Simulation summary

According to r2SCAN, a (0 1 0)-oriented surface of orthorhombic lithium barium silicide Li2BaSi [Pmmn] has an E_surf of 0.58 J/m^2.
At the r2SCAN+rVV10 level, a (0 0 1)-oriented surface of orthorhombic calcium thallium aluminum oxide Ca7Tl2AlO2 [Amm2] shows an E_surf of 0.79 J/m^2.
At the r2SCAN level, the (31-1) surface of Sc2V3O8 [C2/m] shows an E_surf of 1.19 J/m^2.
At the r2SCAN level, a (11-24)-oriented surface of hexagonal scandium vanadium boride ScVB4 [P6/mmm] shows an E_surf of 2.94 J/m^2.
According to r2SCAN, the (211) surface of Pd2ZrIn [Fm-3m] has an E_surf of 1.62 J/m^2.
According to r2SCAN+rVV10, a (2 0 -1)-oriented surface of monoclinic Ge3As2P [C2/m] has an E_surf of 0.17 J/m^2.
According to r2SCAN, a (21-31)-oriented surface of trigonal tantalum nitride Ta2N [P-31m] has an E_surf of 2.82 J/m^2.
According to r2SCAN, a (0 1 0)-oriented surface of orthorhombic intermetallic PdCu4 [Cmmm] has an E_surf of 1.72 J/m^2.
At the r2SCAN level, the (10-14) surface of calcite-type InBO3 [R-3c] shows an E_surf of 0.92 J/m^2.
According to r2SCAN, a (10-10)-oriented surface of trigonal indium aluminum fluoride InAl2F9 [P321] has an E_surf of 0.91 J/m^2.
According to r2SCAN, a (0 4 1)-oriented surface of orthorhombic zirconium tin telluride ZrSnTe4 [Cmc21] has an E_surf of 0.11 J/m^2.
According to r2SCAN+rVV10, the (11-1) surface of Zr6Mn7 [C2/m] has an E_surf of 2.03 J/m^2.
According to r2SCAN, a (1 1 -1)-oriented surface of monoclinic In2SiO5 [C2/c] has an E_surf of 1.10 J/m^2.
According to r2SCAN+rVV10, the (01-11) surface of Bi4Al2S9 [P-3c1] has an E_surf of 0.36 J/m^2.
According to r2SCAN+rVV10, a (0001)-oriented surface of rhombohedral rubidium iridium sulfide RbIrS2 [R-3m] has an E_surf of 0.66 J/m^2.
At the r2SCAN+rVV10 level, a (1 0 1)-oriented surface of tetragonal magnesium gallium telluride MgGa2Te4 [I-4] shows an E_surf of 0.55 J/m^2.